First-principles data

Holes in HfZrTiNi₃PdAs₄ (space group Pm) was studied in HSE06+SOC, where its maximum power factor per unit relaxation time (PF/τ) at 300 K equals 2.4 ×10¹⁰ W/(m K² s), its maximum power factor per unit relaxation time (PF/τ) at 600 K equals 4.6 ×10¹⁰ W/(m K² s) and its maximum power factor per unit relaxation time (PF/τ) at 900 K equals 4.4 ×10¹⁰ W/(m K² s).